{"formula": "Sn4AuNi2", "sg": "R-3m", "case": "(0001) face, top layer Sn, then Ni", "xc": "r2SCAN", "mean of the two principal surface stresses (tension positive) [N/m]": 1.4}
{"formula": "beta-Ga2O3", "case": "Sn_Ga–S_O pair", "xc": "HSE06", "remark": "S_O–Sn_Ga(+5) may not be converged; S_O(+4) may not be converged; the host may rearrange around S_O(+4)", "pair binding energy (positive means attraction) for S_O^{••••} + Sn_Ga^{•} → (S_O–Sn_Ga)^{•••••} [eV]": -1.81}